First-principles data

r2SCAN+rVV10 predicts that C34H44 in P-1 (remark: doubtful: the cell isn't fully relaxed) has a computed smallest direct gap of 1.601 eV.

B1WC predicts that Sn2TiS3Se3 in R3 has a computed smallest direct gap of 1.356 eV.

HSE06 hybrid DFT gives post-aragonite CaCO3 in Pmmn (8 GPa) a computed smallest direct gap of 6.458 eV.

GW (G₀W₀@LDA) predicts that InAl3P4 in Amm2 (-2% biaxial strain in the (100) plane) has a computed smallest direct gap of 2.086 eV.